First-principles data

Rb2HgTe2 [Ibam, #72] | r²SCAN+rVV10 | formation energy -0.90 eV/atom
La6CoIr2 [P2_1/c, #14] | r²SCAN | formation energy -0.43 eV/atom
WCoRu [Ima2] | r²SCAN | formation energy 0.10 eV/atom
CuAsSe [Pnma] | r²SCAN | formation energy -0.17 eV/atom